{"compound": "MgVO3 (magnesium vanadium oxide)", "space_group": "Cmcm", "system": "(010)-oriented surface, 15.2 Å slab", "method": "DFT-LDA", "magnetic moment per atom [μ_B/atom]": 0.20}
{"compound": "SrMgO2 (strontium magnesium oxide)", "space_group": "P3121", "method": "r²SCAN", "hole effective mass (harmonic mean over directions) [m_e]": 3.309, "Voigt–Reuss–Hill shear modulus [GPa]": 42.25, "Young's modulus (Voigt–Reuss–Hill average) [GPa]": 110.4, "elastic tensor component C11 [GPa]": 159.8, "elastic tensor component C12 [GPa]": 78.56, "elastic tensor component C13 [GPa]": 58.25}
{"compound": "L12 AuCu3", "space_group": "Pm-3m", "system": "(311) surface, 6.7 Å film", "method": "DFT-LDA", "work function φ [eV]": 4.70}
{"compound": "Sc4Au3Sn", "space_group": "R-3m", "method": "GGA-PBEsol", "lowest optical phonon frequency at Γ (imaginary shown as negative) [cm^-1]": 22.66}
{"compound": "La3Sn4Bi", "space_group": "I4/mcm", "system": "neutral Bi vacancy, 32-atom cell", "method": "DFT-LDA", "electronic density of states near the Fermi level (within about 0.4 eV) [states/eV per atom]": 0.567}
{"compound": "Zr2MoB6 (zirconium molybdenum boride)", "space_group": "P6/mmm", "system": "(10-10)-oriented surface, 18.6 Å slab", "method": "r²SCAN", "electronic density of states near the Fermi level (within about 0.2 eV) [states/eV per atom]": 0.389}
{"compound": "Ti2FeRuAl4 intermetallic", "space_group": "P-4m2", "method": "GGA-PBEsol", "ΔH_mix relative to TiRuAl2 (F-43m) and TiFeAl2 (F-43m) [meV per atom]": 2.432}
{"compound": "Ta2MoAlN2 (tantalum molybdenum aluminum nitride)", "space_group": "P4/nmm", "system": "Ga_Al defect, substitution level 1/8", "method": "HISS", "electronic density of states near the Fermi level (within about 0.4 eV) [states/eV per atom]": 0.217}
{"compound": "R-Nb2O5", "method": "r2SCAN+D3(BJ)", "computed bandgap energy [eV]": 2.86, "experimental value": "Nb2O5 (phase not stated): band gap = 3.49 eV"}
{"compound": "MgMoIr2 intermetallic", "space_group": "P4/mmm", "system": "Pt_Ir defect, substitution level 1/16", "method": "HSE", "substitution energy E_sub [eV]": -0.63}
{"compound": "InNbO3 (indium niobium oxide)", "space_group": "R-3", "system": "2D slab, 2-layer slab", "method": "DFT-LDA", "conduction band minimum below the vacuum level [eV]": 3.40}
{"compound": "V5Mo4Rh", "space_group": "P4/mmm", "system": "(110) surface, 4.3 Å film", "method": "HSE12", "electronic density of states near the Fermi level (within about 0.2 eV) [states/eV per atom]": 0.664}
{"compound": "Nb5Ga2Sb", "space_group": "I4/mcm", "method": "GGA-PBEsol", "electronic density of states near the Fermi level (within about 0.4 eV) [states/eV per atom]": 0.374}
{"compound": "HfPd3Ga2", "space_group": "P-3m1", "system": "neutral Pd vacancy (next to 7 Ga, 1 Hf and 6 Pd), 36-atom cell", "method": "rMS-RPBEl", "electronic density of states near the Fermi level (within about 0.4 eV) [states/eV per atom]": 0.437}
{"compound": "B20 NiSi", "space_group": "P213", "system": "(001) surface, 6.7 Å film", "method": "r2SCAN+rVV10", "work function φ [eV]": 4.73, "experimental value": "NiSi (Pnma): work function = 4.84 eV (approximate value)"}
{"compound": "TiV5Sb2 (titanium vanadium antimonide)", "space_group": "P-4m2", "method": "rMS-RPBEl", "electronic density of states near the Fermi level (within about 0.4 eV) [states/eV per atom]": 1.035}